Task: estimate the PBEsol result for Ti2PtSiGe (space group Cmmm, orthorhombic).
Answer: total-energy difference E − E(ordered Pmc21) 5.388 meV atom⁻¹